{"formula": "rutile SnO2", "sg": "P42/mnm", "case": "vacancy of O next to a vacancy of O, charge +2, atom: Sn with 4 O at 2.05 to 2.06 Å, 2.1 Å from the defect", "xc": "HSE06 ΔSCF on r²SCAN geometries", "remark": "such values missed their lab check, which had only other elements", "ΔEB(Sn 3d) relative to the perfect crystal [eV]": 0.66}